Calculated properties

rev-vdW-DF2 predicts that Al(CH$_{3}$)ClI* → Al(CH$_{3}$)Cl* + I* on Al/Cu-terminated θ-CuAl$_{2}$(101) has a transition-state Al–I bond length for the bond being broken of 3.85 Å, an imaginary frequency of the transition state (magnitude, rigid slab) of 22 cm-1, a q$_{ads}$(TS), net Bader charge of -0.27 e and a ΔZPE‡ (forward) of -0.01 eV. rev-vdW-DF2 predicts that the AlH$_{2}$I* → AlH$_{2}$* + I* step on Al-terminated D0₂₃-ZrAl$_{3}$(110) has a transition-state Al–I bond length for the bond being broken of 3.11 Å, an imaginary frequency of the transition state (magnitude, rigid slab) of 31 cm-1, a q$_{ads}$(TS), net Bader charge of -1.14 e and a ΔZPE‡ (forward) of -0.03 eV.